Formula; Functional; Remark; Result
amorphous Zr₀.₅₄Hf₀.₄₆O₀.₉₆N₀.₆₉; r²SCAN; a learned potential made the glass; total dielectric constant (electronic + ionic) 27.280
amorphous SiO₂-B₂O₃-Al₂O₃-SrO (molar ratio 61.5:19.2:9:10.3); r²SCAN; a learned potential made the glass; total dielectric constant (electronic + ionic) 5.069
amorphous Ta₂O₅-ZrO₂ (molar ratio 37:63); r²SCAN+rVV10; a learned potential made the glass; "harmonic c_V at 100 K 0.141 J g⁻¹ K⁻¹; harmonic c_V at 150 K 0.214 J g⁻¹ K⁻¹; harmonic c_V at 200 K 0.271 J g⁻¹ K⁻¹; harmonic c_V at 250 K 0.313 J g⁻¹ K⁻¹; harmonic c_V at 300 K 0.345 J g⁻¹ K⁻¹; harmonic c_V at 400 K 0.386 J g⁻¹ K⁻¹"
amorphous SnO₂-Ga₂O₃-Al₂O₃ (molar ratio 78.8:13.9:7.3); r²SCAN with HSE06's shift; a learned potential made the glass; refractive index n at λ = 633 nm 1.993
amorphous Se₅₆Sb₃₁As₁₃; r²SCAN+rVV10; a learned potential made the glass; "harmonic c_V at 100 K 0.205 J g⁻¹ K⁻¹; harmonic c_V at 150 K 0.236 J g⁻¹ K⁻¹; harmonic c_V at 200 K 0.250 J g⁻¹ K⁻¹; harmonic c_V at 250 K 0.258 J g⁻¹ K⁻¹; harmonic c_V at 300 K 0.262 J g⁻¹ K⁻¹; harmonic c_V at 400 K 0.266 J g⁻¹ K⁻¹"
amorphous Si₀.₇₁Al₀.₁₉La₀.₁O₁.₀₁N₀.₅₇; r²SCAN; a learned potential made the glass; total dielectric constant (electronic + ionic) 8.682
amorphous SiO₂-P₂O₅-Y₂O₃ (molar ratio 81:15.5:3.6); r²SCAN+rVV10; a learned potential made the glass; "density 2.473 g cm⁻³; Young's modulus E 60.226 GPa; average coordination number of the cations 4.143; average nearest-neighbor bond length 1.652 Å; formation energy relative to the pure elements -2.819 eV/atom"
amorphous ZrO₂-doped TiO₂ (15 mol% ZrO₂); r²SCAN+rVV10; a learned potential made the glass; density 4.22 g cm⁻³
amorphous Si₀.₇Al₀.₁₃Zr₀.₀₉Y₀.₀₈O₀.₉₉N₀.₆₁; r²SCAN+rVV10; a learned potential made the glass; "density 3.297 g cm⁻³; Young's modulus E 135.579 GPa; average coordination number of the cations 4.424; average nearest-neighbor bond length 1.840 Å; formation energy relative to the pure elements -2.330 eV/atom"
amorphous SiO₂-La₂O₃-Al₂O₃ (molar ratio 71.8:23.1:5.1); r²SCAN+rVV10; a learned potential made the glass; "harmonic c_V at 500 K 0.601 J g⁻¹ K⁻¹; harmonic c_V at 600 K 0.631 J g⁻¹ K⁻¹"
amorphous Ca68Ti20Mg12; r²SCAN; "a learned potential made the glass; the alloy has partly unmixed"; "harmonic c_V at 100 K 0.461 J g⁻¹ K⁻¹; harmonic c_V at 150 K 0.541 J g⁻¹ K⁻¹; harmonic c_V at 200 K 0.576 J g⁻¹ K⁻¹; harmonic c_V at 250 K 0.593 J g⁻¹ K⁻¹; harmonic c_V at 300 K 0.604 J g⁻¹ K⁻¹; harmonic c_V at 400 K 0.614 J g⁻¹ K⁻¹"
amorphous Hf₀.₇₅Sr₀.₂₅O₁.₃₂N₀.₂₉; r²SCAN; a learned potential made the glass; total dielectric constant (electronic + ionic) 18.538